DFT results

formula  symmetry  case  functional  remark  result  expt.
Li4SiGeO6  Cm  +2.4% uniaxial strain along [001]  HSE06@PBE  -  calculated E_gap 6.04 eV  -
tin magnesium oxide SnMgO2  -  two-dimensional (2D) nanosheet, +3% uniaxial strain along a shortest lattice vector  DFT-r2SCAN  doubtful  E_vac − E_VBM 3.66 eV  -
Mg2LuTaO6  P4/mmm  -  DFT-r2SCAN  -  calculated E_gap 0.47 eV  -
tantalum vanadium carbide Ta2VC3  Immm  +2.4% biaxial strain in the (001) plane, other dimensions held  r2SCAN+rVV10  -  average DOS within approximately ±0.2 eV of the Fermi level 0.461 states/eV per atom  -
NbW3Se8  Imm2  -  GFN1-xTB (tight binding)  -  average DOS within approximately ±0.4 eV of the Fermi level 0.304 states/eV per atom; G_Hill 32.51 GPa; isotropic Young's modulus in the Voigt–Reuss–Hill (VRH) scheme 81.14 GPa  -
intermetallic ReNi2Zn  Pmmm  on the lattice of MnNi2Zn  optB88-vdW  doubtful: it relaxed to a cell whose proportions differ from the given one's by over 8%  average DOS within approximately ±0.2 eV of the Fermi level 0.959 states/eV per atom; average v_F 2.931 10⁵ m/s  -
hafnium tungsten titanium oxide HfWTi2O8  Pm  -0.5% biaxial strain in the (001) plane  DFT-PBEsol  -  energy relative to the unstrained structure 0.563 meV atom⁻¹; direction-averaged in-plane stress σ_ip (positive for tension) -1.361 GPa  -
hcp Fe  P63/mmc  -  TPSS  doubtful  average DOS within approximately ±0.2 eV of the Fermi level 1.241 states/eV per atom; average v_F 3.652 10⁵ m/s  -
Fe4Se3Te  Pmm2  -  SCAN  -  DOS at the Fermi level 0.618 states/eV per atom; spin polarization around the Fermi energy -28.43 %; maximum local spin moment 2.498 μB  -
tantalum niobium carbide TaNbC2  P4/mmm  -  PET-MAD-S 1.6 (machine-learned potential)  without LO-TO splitting  ω_max(Γ) 515 cm-1  -
hexagonal InGaO3  P63/mmc  -  DFT-r2SCAN  -  calculated smallest direct gap 2.464 eV  InGaO3 (β-Ga2O3 type, C2/m): band gap = 3.3 eV (approximate)
intermetallic Fe2CoMn  R3m  on the lattice of Fe2CoPt  BLYP  -  magnetization M 2.49 μB/atom  -
BaSrTiPbO6  Pmm2  +2.4% biaxial strain in the (001) plane  DFT-r2SCAN  -  atomic volume 14.5 Å3/atom  -
SnSSe  -  two-dimensional (2D) nanosheet, -1.5% uniaxial strain in its plane, at right angles to a shortest lattice vector  DFT-PBE  doubtful  E_vac − E_CBM 5.48 eV  -
tantalum vanadium oxide Ta3VO10  Pm  +1.5% biaxial strain in the (100) plane, other dimensions held  PET-MAD-S 1.6 (machine-learned potential)  -  energy relative to the unstrained structure 8.319 meV atom⁻¹; direction-averaged in-plane stress σ_ip (positive for tension) 6.479 GPa  -
Hg2Cd2S3Se  P3m1  -  Stillinger-Weber (force field)  -  atomic volume 25.7 Å3/atom  -
FeNiBP  Pm  -  DFT-PBEsol  -  atomic volume 9.4 Å3/atom  -
GaAlNP  Pmm2  -2% biaxial strain in the (001) plane  DFT-PBE  doubtful  average DOS within approximately ±0.2 eV of the Fermi level 0.067 states/eV per atom  -
iron chloride FeCl2  C2/m  -  rev-vdW-DF2  not the ground state  formation enthalpy -0.81 eV per atom  FeCl2 (R-3m): formation enthalpy = -82.1 kcal/mol (298 K)
HfZrTe2Se2  -  two-dimensional (2D) nanosheet  DFT-PBEsol  -  work function Φ 4.89 eV  -
β-WB  Cmcm  -1.5% uniaxial strain along [001]  DFT-r2SCAN  -  lattice parameter a 3.174 Å; lattice parameter b 8.515 Å; c-axis length 3.053 Å; density 15.67 g/cm^3; mean nearest-neighbour distance 2.080 Å; shortest B nearest-neighbour distance 1.844 Å  WB (oC8, Cmcm): a = 3.19 Å (on the paper's own axes); unstrained WB (β, Cmcm): density = 16 g/cm³
B2 RbCl  -  -2.4% biaxial strain in the (110) plane  GW (G0W0 from PBEsol)  -  calculated E_gap 7.74 eV  unstrained RbCl (NaCl type, Fm-3m): band gap = 8.2 eV
Ti2S2SeTe  -  two-dimensional (2D) nanosheet, on the lattice of Zr2S2SeTe  DFT-PBEsol  doubtful: the gap is so narrow that the bands may be crossed or inverted  calculated E_gap 0.03 eV  -
WSnSe4  P3m1  on the lattice of WSnS4  optB88-vdW  -  average DOS within approximately ±0.2 eV of the Fermi level 0.246 states/eV per atom  -
cobalt zirconium silicide Co2ZrSi2  I4/mmm  -  DFT-PBE  -  average DOS within approximately ±0.2 eV of the Fermi level 0.527 states/eV per atom  -
SnSiO4  P2  -  DFT-HSE06  -  calculated smallest direct gap 4.010 eV  -
molybdenum telluride MoTe2  -  two-dimensional (2D) nanosheet  DFT-PBE  -  calculated smallest direct gap 1.083 eV  -
silver copper nickel antimonide Ag4CuNiSb2  Pmm2  -  DFT-PBE  -  density 9.225 g/cm^3; mean nearest-neighbour distance 2.816 Å; lattice parameter a 4.652 Å; lattice parameter b 5.716 Å; c-axis length 5.397 Å; average nearest-neighbor distance at the 12-coordinate Sb site 2.961 Å  -
CsCl-type SiRu  Pm-3m  -  rSCAN  -  atomic volume 12.5 Å3/atom  -
intermetallic BiCuCoSn  P3m1  -  PET-OMat-S (machine-learned potential)  without LO-TO splitting  ω_max(Γ) 211 cm-1  -
Cd2AsBr  P-6m2  on the lattice of Cd2AsI  DFT-r2SCAN  -  average DOS within approximately ±0.2 eV of the Fermi level 0.196 states/eV per atom; average v_F 3.781 10⁵ m/s  -
tantalum oxide Ta2O5  Pmmn  -1.5% uniaxial strain along [010]  DFT-r2SCAN  -  electron effective mass m* 0.50 mₑ  -